When O-site N near the a-SiO₂/a-InGaZnO₄ interface (site with 1 Ga, 1 In and 1 Zn neighbors in amorphous InGaZnO₄, 2.5 Å away from interface 1) is calculated with TASK (remark: one site in one model; a metastable level in HSE06; the glass itself may hold the carrier; a nearby site is lower; a lower state of another sort isn't counted; includes a wider rearrangement of the stack; not converged with the cell's size; an unsure charge correction; the same calculation in HSE06 missed its lab check), the +4/+3 CTL referenced to the VBM of amorphous InGaZnO₄ is 0.08 eV.
We ran GGA-PBEsol on manganese substituted for silicon at the (101) twin boundary in MnP-structured NiSi (segregant areal density 0.99 nm^-2) (remark: a lower structure may exist) and found that its Mn impurity moment is 3.58 μ_B.
We ran optB86b-vdW on a bilayer of GaSe-type GaInS2 (S-Ga-In-S from the bottom) on GaSe midway between AbbA BccB and AbbA CaaC stacking (sites lettered from the bottom, anions in capitals, strained to a common lattice) (remark: not checked against measurements; sensitive to the choice of valence shells) and found that its relative energy with respect to AbbA BccB stacking is 16.60 meV per unit cell and its vertical distance between the nearest atomic planes of adjacent layers is 3.253 Å.
When an ordered monolayer of the phosphonic acid C6H7O3P (R-PO(OH)2 → RPO3H* + ½ H2, R = phenyl) on bare Ir(111) (4.49 molecules per nm², 2 per cell) is calculated with r2SCAN+rVV10 on rev-vdW-DF2 geometries (remark: not checked against measurements), the substrate work function before coating is 5.64 eV.
We ran HSE06 ΔSCF on r2SCAN+rVV10 geometries on a Cl atom (bonded to B) of intact adsorbed BCl3 on bare, unpassivated amorphous Al₂O₃ (adsorbate coverage of 0.90 per nm²) (remark: its lab check passed, but had no case like this; one small patch, and a learned potential made the glass; at best metastable, as a reacted form is lower; a bond of the surface opens) and found that its Cl 2p3/2 core-level binding energy (CLBE, from the surface's pre-adsorption vacuum level, aligned to one measured peak) is 205.18 eV.
When a tin-for-lithium substitution (Sn_Li) in rhombohedral LiNbO₃ (R3c, no. 161) is calculated with HSE06 (remark: the host's gap is unsure), the (3+/+) transition level below the conduction band is 0.95 eV.
When the aqueous reaction H15FSi10 (SMILES F[SiH]1[SiH]2[SiH2][SiH]3[SiH2][SiH]([SiH2]2)[SiH2][SiH]1[SiH2]3) + NH2OH → H18FNOSi10 (SMILES NO[SiH](F)[SiH]1[SiH2][SiH]2[SiH2][SiH2][SiH2][SiH]([SiH2]2)[SiH2]1) (1 M undissociated species in pure water, implicit solvent only) is calculated with ωB97M-V/SMD//B3LYP-D4 (remark: checked against only a few measurements), the Gibbs free energy of reaction at 25 °C is -57.5 kJ mol⁻¹ and the electronic reaction energy is -97.1 kJ mol⁻¹.
When the band of the symmetric N-H stretch of hydrogen-bonded NH2 bonded to Ru and Si (one mode per cell) at the reacting site after the step Ru(dmbd)(CO)3 → Ru(dmbd)(CO)2* + CO (dmbd = 2,3-dimethylbutadiene) on (0001)-oriented β-Si₃N₄ with 6.0 NH₂ and 6.0 NH surface species per nm² (cell covering 1.5 square nanometres) is calculated with rev-vdW-DF2 (remark: the product may have lower forms), the average interatomic distance in the bonds that stretch is 1.033 Å.
We ran r²SCAN on diffusion of interstitial iron in TaB₂ (P6/mmm, no. 191) and found that its QTAIM (Bader) net atomic charge of Fe at the saddle point is -0.34 e, its magnetic moment of Fe at the transition state is 0 μ_B, its transition-state relaxation volume is 17.7 Å^3, its d_min(Fe-B) at the TS is 1.94 Å and its d_min(Fe-Ta) at the TS is 2.00 Å.
When the band of the symmetric Zn-F stretch of F bonded to three Zn (6 modes per cell) on fluorinated wurtzite ZnO(0001), with 5.6 bridging F per nm² (1.1 nm² cell) is calculated with GGA-PBEsol (remark: not checked against measurements; the slab has an unscreened polarization field; less sure, as it couples to atoms that were held; rough, from few k-points), the IR band intensity per simulation cell (sum over both field directions parallel to the surface) is 58 km/mol.
We ran HSE06 on r2SCAN geometries on an O atom (bonded to 1 In and 3 Zn; 2.84 Å from the defect) at interstitial H (charge -1; as H on metal; nearest metals Zn at 1.6 Å, Zn at 1.7 Å, Zn at 3.2 Å, Zn at 3.2 Å and Zn at 3.2 Å) in a-InZnO (In:Zn = 1:2) (remark: such values missed their lab check; a learned potential made the glass; usually not the lowest form at this charge) and found that its ¹⁷O quadrupole coupling C_Q (eQV_zz/h) is -2.53 MHz.
We ran r2SCAN-D4/SMD//B3LYP-D4 on the OH⁻ + N(CH₃)₄⁺ cleavage of SiH₃-H at its Si-H bond in water (associative mechanism, 3 additional explicit waters, preformed etchant complex at 1 mol/L) (remark: this method missed its lab check; rough, as its top isn't a saddle) and found that its Gibbs free energy of activation ΔG‡ at 25 °C for the greatest climb from the reactants or any previously reached minimum is 46.9 kJ mol⁻¹ and its log10 of the Eyring rate constant per bond (s⁻¹) at 25 °C and 1 M preassociated etchant is 4.6.
When the boron–iron complex (B_Ga–Fe_Ga) in wurtzite GaN (P6₃mc, no. 186) (N↑ − N↓ equivalent to 4 μB at q = +1 and 5 μB at q = 0) is calculated with DD-r2SCAN (remark: may be a broken-symmetry spin state; from an extrapolated curve; such barriers missed their lab check, and real ones can be far lower), the Marcus barrier for electron capture in charge state +1 is 1.02 eV, the classical barrier to hole trapping by the defect in charge state 0, from configuration-coordinate curves is 0.14 eV and the Marcus hole-capture barrier, q = 0 is 0.05 eV.
We ran r2SCAN+rVV10 on a nonpolar o-phase (Pbcn) HfO₂ (011) film with 3 layers of metal ions and vacuum on both sides (bare slab, Miller indices for a 4.9 × 5.7 × 5.2 Å cell) (remark: not checked against measurements; it may have no barrier to the lower form; only metastable) and found that its vertical distance from cation layer 1 to cation layer 2, counted from the face where the vacuum level is higher is 1.726 Å and its vertical distance from cation layer 2 to cation layer 3, counted from the face where the vacuum level is higher is 1.775 Å.
When the etch step (*As)2(*AsH)GaF → the surface without it + GaF(g) (GaF leaving; once the site has reacted with 1 HF) on clean GaAs(110) (computational cell spanning 1.35 nm² in the surface plane) is calculated with r2SCAN+rVV10 (remark: a structure isn't fully relaxed; it's only for a move to another site; the saddle may be that of another motion), the out-of-plane dipole change per cell at the transition state (relative to the surface before reaction, positive outwards) is 0.02 e Å.
When the Si–N bond-breaking reaction of Si(NHSiH₃)₂(OH)-NHSiH₃ (a cluster representing silicon nitride) with HF and H₃PO₄ in water (associative mechanism, 3 additional explicit waters, preformed etchant complex at 1 mol/L) is calculated with LC-ωPBE-D3(BJ)/SMD//B3LYP-D4 (remark: this method missed its lab check), the G(INT2, adduct) − G(separated reactants) at 25 °C is -1.3 kJ mol⁻¹.
When an In atom (neighbours O at 2.11, 2.18, 2.20, 2.21, 2.33 and 2.49 Å; nearest metal Ga at 3.11 Å; 4.25 Å from the defect) at an O vacancy holding one H (charge 0; as H on metal; the missing O was bonded to 2 In and 1 Ga; nearest metals Ga at 1.9 Å, In at 2.3 Å, Zn at 2.7 Å, In at 2.7 Å and In at 3.6 Å) in a-InGaZnO₄ obtained at a quenching rate of 270 K ps⁻¹ is calculated with r²SCAN (remark: a learned potential made the glass; it may ionize in a larger cell; this form is never the stable one in HSE06), the s-orbital spin population in the atom's PAW sphere is 0.007 electrons, the p-orbital spin population in the atom's PAW sphere is 0.002 electrons and the d-orbital spin population in the atom's PAW sphere is 0.000 electrons.
We ran RPBE on r2SCAN geometries on Cd on C's site in Mo2C (Pbcn) (remark: not checked against measurements) and found that its dissolution energy of Cd with bulk Cd and diamond as reference states is 7.91 eV.
When the reaction Ga(CH3)3(g) + H* → Ga(CH3)2* + CH4(g) (exchange with a surface group; the two bonds swap partners) at a surface Si atom on Si(111) surface covered with adsorbed hydrogen (cell cross-section 1.15 nm² parallel to the surface) is calculated with HSE06-D3(BJ)//r2SCAN+rVV10 (remark: not checked against measurements), the binding energy before reaction (negative if bound) is -0.50 eV, the reaction energy after desorption of the gaseous product, relative to the separated reactants is -1.08 eV, the reaction energy from separated reactants to adsorbed products, before desorption is -1.22 eV and the desorption energy of the gas-phase product is 0.14 eV.
We ran LAK on r2SCAN geometries on a Zn atom (bonded to 4 O; 3.16 Å from the defect) at interstitial H (charge +1; as a hydroxyl; nearest metals Zn at 2.4 Å, Zn at 2.4 Å, Zn at 2.5 Å, Zn at 2.7 Å and In at 2.7 Å) in a-In–Ga–Zn–O with cation ratio In:Ga:Zn = 1:1:4 (remark: such values missed their lab check; a learned potential made the glass) and found that its ⁶⁷Zn NQCC (C_Q) is -25.6 MHz.
We ran rev-vdW-DF2 on the reaction Al(CH3CH(CH2)CH3)3* → Al(CH3CH(CH2)CH3)2* + CH3CH(CH2)CH3* on Al-terminated θ-CuAl2(001) precovered with 1.6 acac per nm² (1.83 nm² cell, acac: acetylacetonate) (remark: this method missed its lab check on clean surfaces' barriers; any barrier to entering the layer is left out; only an estimate, as no saddle converged) and found that its saddle-point energy with respect to the gaseous reactant is -0.59 eV.
When the zirconium–vacancy complex (Zr_Ga–V_Ga) in beta-Ga₂O₃ (first Ga site 4-coordinate by O, mean 1.84 Å, second Ga site 4-coordinate by O, mean 1.84 Å, spin-only moments 2 μB (charge +2) and 1 μB (charge +1)) is calculated with HSE06 (remark: the same atoms are lower as another defect; one charge is never the lowest (negative U); the pair isn't bound at some charges; such energies were too low in their lab check), the vertical transition energy for radiative electron capture, initial charge state +2 is 0.45 eV.
We ran r2SCAN molecular dynamics on the recoil ejection of MoF from the surface of initially bare Mo(100), then modified (added F: 5.1 per nm²) (kick along the outward normal to the group MoF as a whole with ligands that it shared with its neighbours, which has 9 Mo-Mo and 1 F-Mo bonds to the surface and whose Mo lies 1.48 Å below the highest atom, 0.79 nm² cell at 0 K, one trajectory after a recoil of 7.331 eV) and found that its force on MoF at 15.75 fs (positive back toward the surface) is 3.26 eV/Å, its force on MoF at 32.95 fs (positive back toward the surface) is 2.80 eV/Å, its force on MoF at 52.31 fs (positive back toward the surface) is 2.28 eV/Å, its force on MoF at 75.2 fs (positive back toward the surface) is 1.83 eV/Å, its force on MoF at 104.62 fs (positive back toward the surface) is 1.22 eV/Å and its force on MoF at 140.58 fs (positive back toward the surface) is 0.82 eV/Å.
When lithium in an interstitial position (Liᵢ) in α-GeSe is calculated with r2SCAN+rVV10 (remark: this charge state isn't settled), the dNN(Li–Se) at q = +1 is 2.43 Å and the dNN(Li–Se) at q = -1 is 2.41 Å.
We ran HSE06 ΔSCF on an N atom (bonded to 2 Al at 1.87 to 1.89 Å and 2 Ga at 1.95 to 1.99 Å; 3.3 Å from the defect's centre; 4.1 Å into the Al0.25Ga0.75N from the interface at the Ga face (0001) of Al0.25Ga0.75N) at an N vacancy (charge -1; 4.0 Å into the Al0.25Ga0.75N from the interface at the Ga face (0001) of Al0.25Ga0.75N) in a stack of Al₂O₃/Al₀.₂₅Ga₀.₇₅N(0001) stack (remark: atoms' shifts narrowly missed their lab check; one small model of the interface; the glass has partly ordered) and found that its N 1s binding energy shift with respect to the same atom without the defect is -0.78 eV.
When an ordered monolayer of the phosphonic acid C4H11O3P (R-PO(OH)2 → RPO3H* + ½ H2, R = butyl) on clean Al(111) is calculated with BEEF-vdW on rev-vdW-DF2 geometries (remark: not checked against measurements; a thicker slab binds a little more weakly; a small difference, which magnifies errors), the differential reaction energy per molecule from 3.63 to 4.15 molecules/nm² (negative = favorable) is -2.8 eV and the differential reaction energy per molecule from 4.15 to 4.84 molecules/nm² (negative = favorable) is -1.0 eV.
We ran PBE0-D3(BJ)//ωB97X-D3(BJ) on the reactant adduct in the vapor-phase protolysis step Al(CH₃)₂Cl + CH₃CH₂OH → Al(CH₃CH₂O)(CH₃)Cl + CH₄ (multiplicity: singlet) (remark: not checked against measurements) and found that its enthalpy relative to the separated reactants at 298 K is -97.2 kJ mol⁻¹.
When a surface Al atom (bonded to 3 N, and to Ru of the adsorbate; 0.3 Å above the adsorbate-free surface's top heavy atom) beside intact adsorbed Ru(EtCp)2 on pristine AlN(101̄0) (adsorbate coverage of 0.59 per nm²) is calculated with r2SCAN+rVV10 (remark: partly dissociated, with a bond stretched by over 18%), the length of the shortest aluminum–nitrogen bond is 1.93 Å, the largest bond length d(Al–N) is 1.94 Å and the length of the Al-Ru bond to the adsorbed species is 2.63 Å.
When PF₃ adsorbed on Si-terminated PtSi(011) (b < a < c) precovered with 10.1 Si nm⁻² (1.58 nm² of surface per periodic cell) is calculated with optB88-vdW//rev-vdW-DF2 (remark: the same calculation in rev-vdW-DF2 missed its lab check on clean surfaces), the adsorption energy E_ads (negative = bound) is -0.36 eV.
When the etch step (*O)3SiF + HCl(g) → (*O)2SiClF + *OH (HCl breaking the Si-O back bond) on α-cristobalite SiO₂(101) with a surface NH₂ density of 4.9 nm⁻² (computational cell spanning 1.63 nm² in the surface plane) is calculated with HSE06-D3(BJ)//r2SCAN+rVV10 with a ωB97M-V cluster correction (remark: r2SCAN+rVV10 missed its lab check on barriers; the surface is metastable, as it has a lower form), the ETS (relative to separated reactants) is 1.11 eV and the reverse activation barrier is 0.42 eV.
We ran r2SCAN+rVV10 on one Si atom on free-standing graphene with a six-atom hole (one ring) (translocation transition state) (remark: the top is no saddle, but the path's highest minimum) and found that its distance along the surface normal from the sheet mid-plane is 0.35 Å, its q_Bader(Si) is 1.41 e, its m_Si within the PAW augmentation sphere is 0.04 μ_B, its smallest separation between the guest silicon and any carbon atom of the host sheet is 1.90 Å, its largest shift in position of a sheet atom is 0.15 Å and its substrate deformation energy is 0.41 eV.
When interstitial Cr in zinc-blende GeSi (F-43m) (ordered model, charge +1, 5 unpaired electrons, no free-carrier scattering, 1e20 defects/cm³) is calculated with r2SCAN + T-matrix and Boltzmann transport (remark: this method missed its lab check on dopants that give free carriers; leaves out scattering by the defect's spin or reorientation; the real, disordered material conducts heat much less well), the LTC at 300 K with the defect modelled as massless and altering only the interatomic force constants is 99.8 W m⁻¹ K⁻¹.